reaction HI* → H* + I* on Rh(111) precovered with 1.9 (MeCp) per nm², in-plane cell area 1.57 nm² by harmonic transition-state theory on r²SCAN+rVV10//rev-vdW-DF2 (remark: the same calculation in rev-vdW-DF2 missed its lab check on clean surfaces' barriers; the saddle is mainly another motion than the bond's breaking; the slab's lower magnetic state isn't used) -> log10 of the reverse rate coefficient in s⁻¹ per surface site at 300 °C, for unit coverages of the reacting species -6.4
*HCOOH → *CHOH + *O on PF3*-precovered Ru(0001), 2.9 PF3* nm⁻², in-plane cell area 1.02 nm² by harmonic transition-state theory on rev-vdW-DF2 (remark: this method missed its lab check on clean surfaces' barriers; an adsorbed state may be short-lived) -> log10 of the reverse rate coefficient in s⁻¹ per surface site at 300 °C, for unit coverages of the reacting species 2.2
H2* → 2 H* on EtCp/Mo(110) at 2.3 EtCp nm⁻², in-plane cell area 1.75 nm² by harmonic transition-state theory on optB88-vdW//rev-vdW-DF2 (remark: the same calculation in rev-vdW-DF2 missed its lab check on clean surfaces' barriers; the saddle has no imaginary mode on a rigid slab; the saddle is mainly another motion than the bond's breaking) -> log10 of the reverse rate coefficient in s⁻¹ per surface site at 300 °C, for unit coverages of the reacting species 2.0, log10 of the reactive sticking coefficient at 300 °C, neglecting site blocking by the layer -1.6
dissociation step Si2H6(ad) → 2 SiH3(ad) on Ir(111) initially covered with 3.1 × 10¹⁴ acac per cm², 1.61 nm² cell, acac: acetylacetonate by harmonic transition-state theory on RPBE//rev-vdW-DF2 (remark: a bond is so stretched that an adsorbate may be little more than its pieces; the layer rearranges into a higher form than its reference, and a lower one may exist; the layer has a lower arrangement that the search missed; the search may have missed a lower arrangement of the layer; the path may rise further; only an estimate, as no saddle converged) -> log10 of the reverse rate coefficient in s⁻¹ per surface site at 300 °C, for unit coverages of the reacting species -10.4